Simulation summary

* PtAl₂, (311) surface slab, thickness t ≈ 7 Å: HSE06 work function Φ 4.49 eV
* NaCN₄H₃O [#51], two-dimensional crystal, 2 layers thick: r2SCAN (remark: doubtful) electron effective mass 4.24 m0
* Ca₂Mg₃Zn [#194]: r2SCAN V/N 25.7 A^3/atom
* CsLaTe₂ [#166]: SevenNet-0 (machine-learned potential) (remark: without LO-TO splitting) highest-frequency Γ mode without LO–TO splitting 112 1/cm